At the PET-OMat-S (machine-learned potential) level, monoclinic CsH₂RbS₂ (Pm) shows a V/N of 30.3 Å³ per atom.
At the DFT-PBEsol level, monoclinic CsH₄N₂Na (Pm) shows a V/N of 15.8 Å³ per atom.